crystal; symmetry; system; method; remark; result
methyl-terminated amorphous SiO2 with residual OH (2.8 Si-CH3 and 1.4 OH per nm²), a model of SiOCH; -; "reaction [C2H3O2]* + Ru(chd)(CO)3 → [C2H3O2]Ru(chd)(CO)2* + CO (Ru(chd)(CO)3 = tricarbonyl(1,3-cyclohexadiene)ruthenium) at a full inhibitor layer of acetic acid (bound by AcOH + OH* → C2H3O2* + H2O; 0.7 per nm²), surface cell area 1.45 nm², p = 10 Pa"; transition-state theory on ωB97M-V//r2SCAN+rVV10; "not checked against measurements; an unconfirmed saddle; one patch of a glass that a learned potential made; the slab may have a lower form; with estimated vibrations"; log10 of the rate constant of the reaction from the adsorbed state in s⁻¹ (250 °C) -3.1
MoO2F on Mo(111); -; -; r2SCAN+rVV10//rev-vdW-DF2; the same calculation in rev-vdW-DF2 missed its lab check on binding energies; "harmonic free energy of adsorption at 10 Pa (200 °C) -5.71 eV; harmonic free energy of adsorption at 10 Pa (300 °C) -5.40 eV; harmonic free energy of adsorption at 10 Pa (400 °C) -5.10 eV"
β-Si3N4(0001) with 6.0 OH and 6.0 NH per nm²; -; reaction N-H* + Hf(OiPr)4 → N-Hf(OiPr)3* + iPrOH (Hf(OiPr)4 = tetraisopropoxohafnium), 1.50 nm² cell; r2SCAN+rVV10; the slab has a lower form; "Bader charge of the reacting H atom at the transition state 0.63 e; Bader charge of the reacting Hf atom at the transition state 2.71 e; Bader charge of the reacting O atom at the transition state -1.25 e"
polar orthorhombic (Pca21) Hf0.5Zr0.5O2; -; (001) film at -2% biaxial strain, one quasi-random Hf16Zr16O64 cell, lowest unconstrained path found for polarization reversal in 32 formula units; LDA; "not checked against measurements; the path passes a structure below both polar states"; switching barrier 31.6 meV per formula unit
oxidation of the germanium model compound GeH(OH)2–GeH3 at its Ge–Ge bond by the HO2⁻ anion in water; -; stepwise oxidation mechanism, 3 additional explicit waters, etchant concentration 1 mol/L; ωB97M-V/SMD//B3LYP-D4; "this method missed its lab check; probably too high, as this functional overestimates saddles with a long O-O bond"; Gibbs energy of the second transition state relative to the separated reactants (Ge-O forms, Ge-Ge breaks, O-O breaks and H transfer, 25 °C) 83.7 kJ/mol
4H-SiC; P63mc; Ga on C's site, 4H polytype, hexagonal (h) C site, charge +1, 2 unpaired electrons, no free-carrier scattering, 1e20 defects/cm³; PBEsol (partly with r2SCAN force constants) + T-matrix and Boltzmann transport; "the same calculation in r2SCAN missed its lab check on dopants that give free carriers; leaves out scattering by the defect's spin or reorientation; from a small supercell, whose images affect the defect strongly; sensitive to a small gap between the defect's levels"; "mean phonon-defect scattering rate from the mass change alone (2 THz) 0.40 ns⁻¹; mean phonon-defect scattering rate from the mass change alone (3 THz) 2.6 ns⁻¹; mean phonon-defect scattering rate from the mass change alone (4 THz) 12 ns⁻¹; mean phonon-defect scattering rate from the mass change alone (6 THz) 190 ns⁻¹; mean phonon-defect scattering rate from the mass change alone (8 THz) 90 ns⁻¹; mean phonon-defect scattering rate from the mass change alone (12 THz) 63 ns⁻¹"
clean (10-10) face of GaN; -; neutral Zn atom on Ga's site, periodic surface cell, 1.32 nm²; r2SCAN+rVV10; a carrier lies partly on the slab's underside; "mean length of the Zn atom's bonds to the host (in the top atomic layer) 1.93 Å; mean length of the Zn atom's bonds to the host (in the second atomic layer) 1.98 Å; mean length of the Zn atom's bonds to the host (in the third atomic layer) 2.03 Å; mean length of the Zn atom's bonds to the host (in the fourth atomic layer) 2.01 Å; mean length of the Zn atom's bonds to the host (in the sixth atomic layer) 2.01 Å"
tungsten monocarbide (WC); P-6m2; freestanding 1.77-nm-thick (10-10)-oriented thin film, 14 atomic layers thick, inequivalent surfaces, C termination on top, current in the [1-210] direction at 300 K; PBEsol on rescaled r2SCAN geometries; "not checked against measurements; functionals differ widely on its moments"; "ballistic conductance per width 13.6 G₀/nm; ballistic conductance per cross-sectional area 0.599 ×10¹⁵ S/m²; ratio to the bulk's ballistic conductance per area 1.97; ratio to the bulk's conductivity (at the same constant relaxation time) 1.96"